a short-circuited metal-insulator-metal stack (metal: Pt(111), insulator: wurtzite Al0.67Sc0.33N(0001)) (8 cation planes thick, ordered alloy with zigzag chains of the rarer cation, fcc Pt strained to fit the film, abrupt single-domain model, with Ru in place of the metal of the electrode's first plane at its top interface, polarized toward the top interface, at the interface that the polarization points toward) was studied in r²SCAN+rVV10 (remark: not checked against measurements), where its areal density of Sc(film)–Ru(electrode) contacts equals 14.5 per nm², its d_min(Sc_film–Ru_electrode) equals 2.63 angstrom and its mean contact distance between the film's scandium and the electrode's ruthenium atoms equals 3.21 angstrom.
An ordered monolayer of C6H6O (R-OH → RO* + H*, R = phenyl, H* on a surface anion) on adsorbate-free rutile-type GeO2(110) (2.8 molecules per nm², 1 per cell) was studied in BEEF-vdW on rev-vdW-DF2 geometries (remark: this kind of calculation missed its lab check; sensitive to the slab's thickness; such changes were mostly too negative), where its ΔWF upon coating (vacuum-level offset, band bending not included) equals -1.11 eV.
An O atom (of a hydroxyl; neighbours Zn at 2.08 Å (which has 5 O), In at 2.16 Å (6 O); H at 0.976 Å; 0.98 Å from the defect) at interstitial H (charge +1; as a hydroxyl; nearest metals In at 2.4 Å, In at 2.4 Å, Ga at 2.4 Å, Zn at 2.6 Å and Zn at 3.2 Å) in amorphous mixed oxide of indium, gallium and zinc in the atomic proportions 3:1:2 (1 eV broadening, energy scale calibrated to ZnO's measured peak) was studied in r²SCAN with half a core hole (remark: not checked against measurements; a learned potential made the glass), where its O K-edge absorption cross section at the 1st of 2 peaks equals 0.99 Mb and its X-ray absorption cross-section σ at the 2nd of 2 O K-edge peaks equals 1.09 Mb.
Within RPBE on rescaled r²SCAN geometries, an extra Cl atom in amorphous W64B20N16 (mean over cells, most stable site half filled in equilibrium with ideal Cl2 gas) (remark: not checked against measurements; a most stable site has a host atom moved to another place, and a lower one may have been missed; a learned potential made the glass) is found to have a log₁₀(p/bar) of the gas at 25 °C of 51.9, a log₁₀(p/bar) of the gas at 100 °C of 43.4 and a log₁₀(p/bar) of the gas at 400 °C of 28.2.
Within ωB97X-D3(BJ), the InCl3 + SiF4 → InCl2F + SiClF3 ligand-exchange transition state in the gas phase (singlet path) is found to have a length of the breaking In–Cl bond of 2.43 angstrom, a Mayer bond order of the breaking In–Cl bond of 0.59, a length of the breaking Si–F bond of 1.75 angstrom, a Mayer bond order of the breaking Si–F bond of 0.77, a length of the forming In–F bond of 2.16 angstrom and a Mayer bond index for the forming In-F bond of 0.29.
P_In-P_In in InP (indium phosphide) (charge 0, C1 symmetry, local vibrational mode: the 12th highest of 15 found about its light atoms, shared by the defect's P and P, in a phonon gap) was studied in DFT-r2SCAN (remark: its lab check passed, but had no case like this; further local modes may be missing), where its harmonic wavenumber ν̃ equals 213 cm^-1.
Within harmonic transition-state theory on RPBE//rev-vdW-DF2, Si3H8* → SiH3SiHSiH3* + H* on Ni/Si-terminated NiSi(111) with 2.6 preadsorbed PF3 per nm² (1.16 nm² cell) is found to have a log10 of the reverse rate constant in s⁻¹ at 300 °C, per site at unit coverages of -0.2.
the splitting of Ir(acac)* into Ir(CH3C(O)CHC(CH2)O)* and H* on the (100) surface of iridium (acac: acetylacetonate) was studied in harmonic transition-state theory on rev-vdW-DF2 (remark: this method missed its lab check on barriers), where its log10 k_fwd (s⁻¹) at 200 °C equals 7.9, its log10 k_fwd (s⁻¹) at 300 °C equals 8.8, its log10 k_fwd (s⁻¹) at 400 °C equals 9.4 and its log10 of the reverse rate constant in s⁻¹ at 300 °C, per site at unit coverages equals 3.5.